Calculated properties

Ga2NP [P4/mmm, tetragonal], (001)-plane biaxial strain: +2.4%
functional: DFT-PBEsol
remark: doubtful
strain energy per atom: 12.35 meV per atom

Ca2SrZn [P4/mmm, tetragonal]
functional: DFT-r2SCAN
mean density of states in a window of roughly ±0.2 eV centred on EF: 0.936 states/eV per atom
Fermi-surface average of vF: 3.846 10⁵ m/s
isotropically averaged Drude plasma energy: 3.906 eV
bare in-plane plasma frequency ωp,ab: 3.846 eV
unscreened plasma frequency along c: 4.022 eV
ρ0λ averaged over transport directions: 17.87 10⁻¹⁶ Ω m²

BaGa3Mg [F222, orthorhombic]
functional: OFR2
mean density of states in a window of roughly ±0.4 eV centred on EF: 0.336 states/eV per atom

AuCl3Rb4 [Cmmm, orthorhombic]
functional: DFT-PBEsol
elastic Debye temperature θD: 142.2 K

tetragonal palladous oxide
functional: PET-OMAD-S (machine-learned potential)
Hill-averaged shear modulus GH: 33.87 GPa
Hill-averaged Young's modulus: 95.17 GPa
single-crystal elastic constant C11: 212.6 GPa
single-crystal elastic constant C12: 98.79 GPa
single-crystal elastic constant C13: 163.3 GPa
single-crystal elastic constant C33: 325.3 GPa

Nb4Si4TaTi [P4/m, tetragonal]
functional: DFT-HSE06
remark: without LO-TO splitting
ω_max(Γ): 493 cm⁻¹

InN2Sc [P2/m, monoclinic]
functional: DFT (LDA)
me*: 0.52 mₑ

CaRu2S5O [Cm]
functional: DFT-HSE06
atomic volume: 17 A^3/atom